Calculated properties

r2SCAN with HSE06 band edges predicts that a Pt3Mo electrode on hafnium oxide (remark: a learned potential made the glass; doubtful) has a barrier height ΦBp of 3.15 eV.
r2SCAN+rVV10 with HSE06 band edges gives silver(100) on top of cesium lead chloride (100) (remark: this method failed a lab check: a barrier's change between two metals on one substrate) a barrier height ΦBp of 1.02 eV.
r2SCAN with HSE06 band edges gives a Mo3Ti electrode on silica (remark: a learned potential made the glass; doubtful) a barrier height ΦBp of 5.22 eV.
r2SCAN+rVV10 with HSE06 band edges predicts that titanium nitride (100) on top of bismuth diselenide (100) (remark: this method failed a lab check: a barrier's change between two metals on one substrate) has a barrier height ΦBp of 0.565 eV.
r2SCAN with HSE06 band edges predicts that a Mo3Ru electrode on alumina (remark: a learned potential made the glass; doubtful) has a barrier height ΦBp of 4.27 eV.
r2SCAN with HSE06 band edges gives an Al3Ba electrode on silica (remark: a learned potential made the glass; doubtful) a barrier height ΦBp of 6.27 eV.
r2SCAN with HSE06 band edges predicts that a GaMo electrode on zirconia (remark: a learned potential made the glass; doubtful) has a barrier height ΦBp of 3.94 eV.
r2SCAN with HSE06 band edges predicts that an AuBa electrode on silica (remark: a learned potential made the glass; doubtful) has a barrier height ΦBp of 6.32 eV.
r2SCAN with HSE06 band edges gives a Hf3Al electrode on zirconia (remark: a learned potential made the glass; doubtful) a barrier height ΦBp of 4.20 eV.
r2SCAN with HSE06 band edges predicts that a LuV electrode on zirconia (remark: a learned potential made the glass; doubtful) has a barrier height ΦBp of 4.32 eV.
r2SCAN with hybrid band edges predicts that the Al0.7Sn0.3O1.2N0.3/gallium nitride heterojunction (remark: a learned potential made the glass) has a valence band discontinuity (hole barrier) of 0.687 eV.
r2SCAN with HSE06 band edges gives a Pt3Ba electrode on silica (remark: a learned potential made the glass; doubtful) a barrier height ΦBp of 6.12 eV.
r2SCAN with HSE06 band edges predicts that a Ti3Mo electrode on silica (remark: a learned potential made the glass; doubtful) has a barrier height ΦBp of 5.37 eV.
r2SCAN with hybrid band edges gives the Al0.8Be0.2O1.4/gallium nitride heterojunction (remark: a learned potential made the glass) a valence band discontinuity (hole barrier) of 1.36 eV.
r2SCAN with hybrid band edges predicts that the P0.7Hf0.3O2.35/gallium nitride heterojunction (remark: a learned potential made the glass) has a valence band discontinuity (hole barrier) of 1.81 eV.
r2SCAN with HSE06 band edges predicts that a zirconium trialuminide electrode on silica (remark: a learned potential made the glass; doubtful) has a barrier height ΦBp of 5.21 eV.
r2SCAN with HSE06 band edges predicts that a CaZr electrode on hafnium silicate (remark: a learned potential made the glass; doubtful) has a barrier height ΦBp of 5.02 eV.
r2SCAN with hybrid band edges predicts that the hafnium oxide/gallium nitride heterojunction (remark: a learned potential made the glass) has a valence band discontinuity (hole barrier) of 1.02 eV. Experimentally, the interface of GaN with HfO2 has a valence band offset of 0.3 eV (in size).
r2SCAN+rVV10 with HSE06 band edges predicts that V3B4(112) on top of bismuth selenide (0001) (remark: this method failed a lab check: a barrier's change between two metals on one substrate) has a barrier height ΦBp of 0.863 eV.
r2SCAN with HSE06 band edges predicts that a manganese electrode on hafnium silicate (remark: a learned potential made the glass; doubtful) has a barrier height ΦBp of 4.38 eV.
r2SCAN with HSE06 band edges predicts that a Tc3Si electrode on hafnium silicate (remark: a learned potential made the glass; doubtful) has a barrier height ΦBp of 4.54 eV.
r2SCAN+rVV10 with HSE06 band edges predicts that nickel monosilicide (111) on top of lead selenide (100) (remark: this method failed a lab check: a barrier's change between two metals on one substrate) has a barrier height ΦBp of 0.420 eV.
r2SCAN with HSE06 band edges predicts that an AgBa electrode on alumina (remark: a learned potential made the glass; doubtful) has a barrier height ΦBp of 5.15 eV.
r2SCAN with HSE06 band edges predicts that OsRu on amorphous Al2O3 (remark: a learned potential made the glass; doubtful) has a barrier height ΦBp of 3.74 eV.